First-principles data

compound, symmetry, functional, remark, alloy formation enthalpy from the P4/mmm parent compounds PbSnTe2 and PbSnSe2 [meV per atom]
SnPbTeSe, #123, PET-OMat-S (machine-learned potential), -, 37.85
Pb2Sn2Te3Se, I4/mmm, DFT-PBEsol, doubtful: the cell and its end members may not have kept one structure, 23.17